Calculated properties

compound & case & method & remark & result \\
\hline
Al2O3 (amorphous, 7.2 surface F per nm²) & surface Al atom (bonded to F and 3 O, and to N of the adsorbate; 1.6 Å below the adsorbate-free surface's top heavy atom) beside intact adsorbed SiH(NMe2)3, adsorption density 0.90 nm⁻² & HSE06 ΔSCF on r2SCAN+rVV10 geometries & its lab check passed, but had no case like this; one small patch, and a learned potential made the glass; the surface is metastable, as it has a lower form; its calibration, in a metal, may not carry over & core-level Al 2p3/2 binding energy (from the vacuum level of the adsorbate-free surface, calibrated to one measured line) 81.56 eV \\
bare AlN(10-10) surface & surface Al atom (bonded to 3 N, and to Cl of the adsorbate; 0.1 Å above the adsorbate-free surface's top heavy atom) beside reacted SiMe3Cl (split into C3H9Si (on Al and N) and Cl (on Al)), adsorption density 1.08 nm⁻² & r2SCAN ΔSCF on r2SCAN+rVV10 geometries & its lab check passed, but had no case like this; its calibration, in a metal, may not carry over; other products may be lower & core-level Al 2p3/2 binding energy (from the vacuum level of the adsorbate-free surface, calibrated to one measured line) 78.60 eV \\
bare RuAl(110) & surface Al atom (bonded to 6 Ru and 3 Al, and to C and Co of the adsorbate; 0.1 Å below the adsorbate-free surface's top heavy atom) beside intact adsorbed dicobalt hexacarbonyl tert-butylacetylene, coverage 1.00 per nm² & PBEsol ΔSCF on r2SCAN+rVV10 geometries & its lab check passed, but had no case like this; its calibration, in a metal, may not carry over; at best metastable, as a reacted form is lower & core-level Al 2p3/2 binding energy (from the Fermi level, calibrated to one measured line) 72.07 eV \\
bare NiAl(110) surface & surface Al atom (bonded to 6 Ni and 4 Al, and to O of the adsorbate; 0.1 Å above the adsorbate-free surface's top heavy atom) beside intact adsorbed NO, adsorption density 1.08 nm⁻² & PBEsol ΔSCF on r2SCAN+rVV10 geometries & its lab check passed, but had no case like this; its calibration, in a metal, may not carry over & core-level Al 2p3/2 binding energy (from the Fermi level, calibrated to one measured line) 73.05 eV \\